First-principles data

According to PBEsol ΔSCF on r²SCAN+rVV10 geometries, a surface Si atom (bonded to Si and 4 Ti, and to Si of the adsorbate; level with the adsorbate-free surface's top heavy atom; one of 2 alike) beside reacted SiH2Cl2 (split into SiH2 (on Si and Ti) and 2 × Cl (on Ti)) on bare C54-TiSi2(001) (coverage 0.64 per nm²) (remark: its lab check passed, but had no case like this; the thin slab distorts; the surface is metastable, as it has a lower form; other products may be lower) has an EB(Si 2p3/2) (EF = 0, calibrated to one experimental line) of 99.34 eV and a Si 2p3/2 binding energy shift relative to the substrate peak of 0.18 eV. At the PBEsol ΔSCF on r²SCAN+rVV10 geometries level, a Si atom (in ClH7HfN3Si; bonded to 2 H, 2 N and Cl) of the adsorbed product of the step Hf-N-H* + SiH2Cl2 → Hf-N-SiH2Cl* + HCl (earlier: HfCl4 binds at N-H and loses Cl as HCl, then NH3 replaces the grafted group's Cl with NH2, releasing HCl (three times)) on β-Si3N4(0001) with 6.0 NH2 and 6.0 NH per nm² (coverage 0.67 per nm²) (remark: its lab check passed, but had no case like this; the product may have lower forms) shows a binding energy Eb of the silicon 2p3/2 level with respect to the vacuum level of the surface without adsorbates (calibrated to one measured line) of 103.98 eV and a Si 2p3/2 binding energy shift relative to the substrate peak of -0.57 eV. According to RPBE ΔSCF on r²SCAN+rVV10 geometries, a Si atom (in C4H12N2Si; bonded to 2 N, and to 2 Ru and Al of the surface) of reacted SiH2(NMe2)2 (split into C4H12N2Si (on Al and Ru) and 2 × H (on Ru)) on bare RuAl(110) surface (θ = 1.00 nm⁻²) (remark: its lab check passed, but had no case like this; other products may be lower) has an EB(Si 2p3/2) (EF = 0, calibrated to one experimental line) of 100.05 eV. At the r²SCAN ΔSCF on r²SCAN+rVV10 geometries level, a Si atom (bonded to 3 C and Cl) of intact adsorbed SiMe3Cl on bare alpha-Al2O3 (0001) (θ = 0.73 nm⁻²) (remark: its lab check passed, but had no case like this; at best metastable, as a reacted form is lower) shows a binding energy Eb of the silicon 2p3/2 level with respect to the vacuum level of the surface without adsorbates (calibrated to one measured line) of 107.04 eV.